First-principles data

Crystal & System & Method & Remark & Result \\
\hline
gas-phase reaction Hf(CH3)2Cp2 + SiF(OSiH3)3 → Hf(CH3)Cp2F + Si(CH3)(OSiH3)3 & second reactant: a molecular model of a fluoride; surface modeled: silica & PBE0-D3(BJ)//ωB97X-D3(BJ) & not checked against measurements & enthalpy of the singlet transition state relative to the separated reactants at 298 K 79.8 kJ/mol \\
CHNH adsorbed on Ru/Si-terminated CsCl-type RuSi(110) & - & optB88-vdW//rev-vdW-DF2 & the same calculation in rev-vdW-DF2 missed its lab check & E_form (ref. CH4(g), NH3(g), H2(g)) 1.54 eV \\
hydroxylated anatase TiO2(001) bearing 4.7 terminal OH groups per nm² & etch step *Ti + *OH + HCl(g) + H2O(g) → *Ti-Cl + H2O(g) + H2O(g) (HCl turning OH into H2O, with H2O as the proton's relay), 1.28 nm² surface cell & r2SCAN+rVV10 & - & zero-point correction to the joint adsorption energy of both molecules before they react 0.18 eV; ZPE(separated products) − ZPE(separated reactants) 0.04 eV \\
interstitial O in amorphous In-Ga-Zn-O with an In:Ga:Zn atomic ratio of 1:3:6 & site where the 0 charge state forms a peroxide anion, each O coordinated to two Zn, at 1.96 and 1.98 Å for one O and 2.01 and 2.07 Å for the other & DD-PBE0 & a learned potential made the glass; not checked against measurements, and a related check on crystals missed; a single hole may be bound too weakly; one site in one model; includes a lasting rearrangement of the glass & effective correlation energy U_eff -0.63 eV \\